the aqueous equilibrium [Fe(H3SiO4)(H2O)5]⁺ + H3SiO4⁻ ⇌ [Fe(H3SiO4)2(H2O)4] + H2O, ligand, in any protonation state: silicate by PBE0-D3(BJ)/SMD//B3LYP-D4 with no outer waters (remark: the same calculation in ωB97M-V/SMD missed its lab check; the method's mean absolute error on like measurements is 10.0 log units) → log K for binding at 25 °C 7.2
bixbyite In2O3 (space group Ia-3), Se_O defect, charge +1, spin 1/2, about C1 symmetry, nucleus: O with 4 In at 2.22 to 2.49 Å and 1 Se at 2.36 Å, 2.36 Å from the atom with the most spin by HSE (remark: this charge is never the stable one) → isotropic ¹⁷O hyperfine constant A_iso -114 MHz, ¹⁷O dipolar hyperfine coupling T (A∥ = a_iso + 2T) -57.7 MHz, electric quadrupole interaction constant eQV_zz/h of O-17 -4.92 MHz, EFG asymmetry (Vxx − Vyy)/Vzz 0.07, integrated spin magnetization in the atom's Voronoi volume 0.356 electrons, atomic s spin population ρs (PAW sphere) 0.016 electrons
Ru at the bcc Mo Σ11 (113)[1-10] symmetric tilt boundary, substituting on the most compressed Mo site, one solute atom per 0.99 nm² by r²SCAN (remark: this method missed its lab check) → dopant or impurity segregation energy, bulk Mo substitutional site as zero (negative if trapped) -1.11 eV
interstitial H2 molecule in 4:2:3 amorphous In-Ga-Zn oxide (ratio In:Ga:Zn), mean over sites beside voids by HSE06 (relaxed in HSE06) (remark: a learned potential made the glass; not checked against measurements) → smallest site-to-site hopping barrier of H2 (one hop, charge 0) 1.32 eV